Computed values

F-43m InAs host with silicon incorporated at 3.12% of the arsenic lattice positions (5.6×10²⁰ cm⁻³), periodic array of neutral dopants, at the undoped r2SCAN+rVV10 lattice, site symmetry -43m
functional: DFT-r2SCAN
remark: not checked against measurements
mean NN distance d_NN of Si: 2.556 Å
displacement Δr of Si relative to the host lattice site: 0.00 Å
mean nearest-neighbour distance at the substitution site in the pristine host: 2.634 Å

F-43m InP host with silicon incorporated at 3.7% of the phosphorus lattice positions (7.3×10²⁰ cm⁻³), periodic array of neutral dopants, at the undoped r2SCAN+rVV10 lattice, site symmetry -43m
functional: DFT-r2SCAN
remark: not checked against measurements
mean NN distance d_NN of Si: 2.542 Å
displacement Δr of Si relative to the host lattice site: 0.00 Å
mean nearest-neighbour distance at the substitution site in the pristine host: 2.549 Å

F-43m InP host with silicon incorporated at 3.12% of the phosphorus lattice positions (6.1×10²⁰ cm⁻³), periodic array of neutral dopants, at the undoped r2SCAN+rVV10 lattice, site symmetry -43m
functional: DFT-r2SCAN
remark: not checked against measurements
mean NN distance d_NN of Si: 2.538 Å
displacement Δr of Si relative to the host lattice site: 0.00 Å
mean nearest-neighbour distance at the substitution site in the pristine host: 2.549 Å

heavily doped β-Ga₂O₃ (C2/m) in which Si occupies 1.67% of the Ga positions (N_Si = 6.3×10²⁰ cm⁻³), periodic array of neutral dopants, site beside 4 O, at the undoped r2SCAN lattice, site symmetry m
functional: DFT-r2SCAN
remark: not checked against measurements
mean NN distance d_NN of Si: 1.652 Å
shortest nearest-neighbour bond length at the silicon atom: 1.645 Å
length of the longest bond between silicon and its nearest neighbours: 1.659 Å
displacement Δr of Si relative to the host lattice site: 0.01 Å
mean nearest-neighbour distance at the substitution site in the pristine host: 1.847 Å